Formula & Space group & Case & Theory & Computed energy band gap [eV] & measured \\
\hline
B2AsSb & P3m1 & - & PBE0 & 1.90 & - \\
ZnCuS₂ & Pmc2₁ & -2.25% uniaxial strain along [100] & PBEsol & 0.00 & - \\
Ga₂Au₂SSe₃ & P3m1 & - & HSE06 & 0.00 & - \\
InMg₆LiO₈ & P4/mmm & - & HSE06@PBE & 3.90 & - \\
Ga3AlAs4 & Pmm2 & - & PBE & 0.52 & Ga0.75Al0.25As (alloy, F-43m): band gap 1.81 eV (film, 300 K, direct, reflectivity) \\
SnSeTe & P3m1 & on the lattice of ZrSeTe & r²SCAN+rVV10 & 0.00 & - \\
SnGeSi₂O₈ & P3m1 & - & PBE0@PBE & 5.27 & - \\
BiLi₂Cl₅ & I4/m & - & PBE & 2.22 & - \\
PbSiC₂ & R3m & - & PBE0@PBE & 1.92 & - \\
ordered Hf₀.₅Zr₀.₅O₂ & P4̄m2 & +3% uniaxial strain along [110] & HSE06@PBE & 5.95 & - \\
zinc-blende lithium fluoride & - & - & r2SCAN & 8.79 & LiF (Fm-3m): band gap 14.2 eV (single crystal, direct) \\
AsB₃ & Cm & - & rVV10 & 0.00 & - \\